Simulation summary

SiO2(101) (α-cristobalite, 4.9 single silanols/nm²), reaction Y-O-H* + ZrCl4 → Y-O-ZrCl3* + HCl (next cycle's ligand exchange; following O-H* + YCp3 → O-Y(C5H5)2* + CpH and then O-Y(C5H5)2* + H2O → O-Y(C5H5)(OH)* + CpH and then O-Y(C5H5)(OH)* + H2O → O-Y(OH)2* + CpH; the grafted Y is bonded to three O and one OH of the surface), 1.63 nm² supercell; HSE06-D3(BJ)//r²SCAN+rVV10 (remark: r2SCAN+rVV10 missed its lab check on barriers; a surface group had already gained or lost an atom, unlike in the equation; the starting fragment isn't quite the equation's); transition-state energy above the adsorbed reactants 1.22 eV; E(TS) − E(separated reactants) -1.39 eV; reverse energy barrier from the product state before desorption 0.02 eV; overall activation energy (maximum energy increase from any state to any later state, including desorption) 1.84 eV